Simulation summary

[ωB97M-V//ωB97X-D3(BJ)] gas-phase dissociative ionization e⁻ + W(CO)₅(py) → W(CO)₅ + pyridine⁺ + 2 e⁻, py: pyridine (remark: not checked against measurements): thermochemical threshold energy at 0 K = 10.72 eV
[rev-vdW-DF2] atomic Ir adsorbed on Al/Ir-terminated IrAl(110) precovered with 5.9 Al(CH3) per nm², simulation cell of 1.02 nm² in the surface plane: net Bader charge on the adsorbate = -2.69 e, work function change on adsorption = 0.49 eV, highest harmonic wavenumber of the adsorbate = 141 cm-1
[optB88-vdW//rev-vdW-DF2] reaction Ru(cymene)(tmm)* + O* → Ru(cyclo[C(C(CH3)2)CHCHC(CH3)CHCH])(tmm)* + OH* on Ru(0001) precovered with 5.0 O per nm², 1.59 nm² cell, cymene: p-cymene, tmm: trimethylenemethane (remark: the same calculation in rev-vdW-DF2 missed its lab check on clean surfaces' barriers): activation barrier from the separately adsorbed reactants = 1.37 eV
[LAK on r²SCAN geometries] amorphous In-Ga-Zn oxide (In:Ga:Zn = 1:2:1), O atom (bonded to 2 Ga and 1 Zn; 2.94 Å from the defect) at an O vacancy (charge +2; the missing O was bonded to 2 In, 1 Ga and 1 Zn; nearest metals In at 2.3 Å, In at 2.5 Å, Ga at 2.5 Å, Zn at 2.5 Å and In at 3.3 Å) (remark: such values missed their lab check; a learned potential made the glass): quadrupole coupling C_Q of ¹⁷O = 5.94 MHz
[r²SCAN on HSE06 geometries] sapphire (aluminium oxide), yttrium-silicon pair (Y_Al–Si_Al), charge 0, spin 1/2, about C3 symmetry, nucleus: Al with 6 O at 1.79 to 2.00 Å, 3.76 Å from the atom with the most spin, mean of 3 alike (remark: this charge is never the stable one): quadrupole coupling eQVzz/h of ²⁷Al = -5.26 MHz, net spin on the atom (in its Voronoi cell) = 0.004 electrons
[PBEsol on rescaled r²SCAN geometries] Ta₂N (tantalum heminitride) [P3̄m1], free-standing (011̄1) nanofilm (thickness 1.17 nm), 15 atomic layers thick, Ta surface and N subsurface layers on each side, 0.18 Å apart before relaxation (remark: not checked against measurements): excess energy over the bulk crystal (0 K) = 0.299 eV/atom, excess energy per nominal surface area (0 K) = 2.12 J/m²
[LAK on r²SCAN geometries] amorphous InGaZnO₄, Ga atom (neighbours O at 1.83, 1.83 and 1.87 Å; nearest metal Zn at 2.91 Å; 2.07 Å from the defect) at an O vacancy holding one H (charge 0; as H on metal; the missing O was bonded to 1 Ga and 3 Zn; nearest metals Zn at 1.7 Å, Zn at 1.9 Å, Ga at 2.1 Å, Zn at 2.2 Å and In at 3.4 Å) (remark: a learned potential made the glass; it may ionize in a larger cell; this form is never the stable one in HSE06): net s spin on the atom (in its PAW sphere) = 0.024 electrons, net p spin on the atom (in its PAW sphere) = 0.041 electrons, net d spin on the atom (in its PAW sphere) = 0.011 electrons
[RPBE//rev-vdW-DF2] SiH₂I₂* → SiHI₂* + H* on tetragonal MoSi₂(112), Si-terminated, 1.8 C₆H₆ nm⁻² precoverage, simulation cell of 1.65 nm² in the surface plane (remark: the clean surface was searched harder than the layer; the clean surface's cell may differ in width): energy of the transition state less that on the clean surface, both relative to the gas = 0.31 eV